Calculated properties

SnSi6C2Ge5 (R3m) by DFT (r2SCAN) => a 3.764 Å, lattice parameter c 64.77 Å
IrPTe (P21/c), C_P center, 1 in 8 by PET-OMat-S (machine-learned potential) => energy of substitution 3.9 eV
SrCaAu2Ga2(11-20) (P-3m1), 6.8 Å film by DFT (r2SCAN) => work function 3.4 eV
LaCuIn2, (001) film, about 11 Å thick (on the ordered crystal's own axes) by DFT-PBEsol => a 4.504 Å, b lattice parameter 11.05 Å, mean nearest-neighbour distance 2.822 Å, thickness t measured between outermost atomic centres 10.04 Å